Calculated properties

Crystal, Symmetry, System, Functional, Density of states within about 0.2 eV of the Fermi energy [states/eV per atom], Mean magnitude of the group velocity on the Fermi surface [10⁵ m/s]
δ′-NbN, P6₃/mmc, 15 GPa, vdW-DF-cx, 0.190, 4.884